DFT-r2SCAN gives bulk InSb (F-43m) in which 1.56% of the indium sites are occupied by cadmium (impurity density 2.3×10²⁰ cm⁻³) (periodic impurity array (q = 0), undoped r2SCAN+rVV10 latt. params., w/o SOC) (remark: not checked against measurements) a M_rms·V_cell for dopant scattering of holes (q = 0.42 Å⁻¹, states 0.18 eV from Ev) of 57 eV Å³.